{"compound": "alpha-quartz SiO2", "space_group": "P3221", "system": "As on Si's site next to B on Si's site, charge 0, C1 symmetry", "method": "RPBE at r2SCAN's lattice", "remark": "the structure may be metastable in r2SCAN", "⟨d(B–O)⟩ over 3 O neighbors of the defect B [Å]": 1.434}
{"compound": "periclase (magnesium oxide)", "system": "Na_Mg-B_Mg, charge 0, Cs symmetry", "method": "RPBE at r2SCAN's lattice", "⟨d(B–O)⟩ over 3 O neighbors of the defect B [Å]": 1.418, "⟨d(Na–O)⟩ over 3 O neighbors of the defect Na [Å]": 2.161}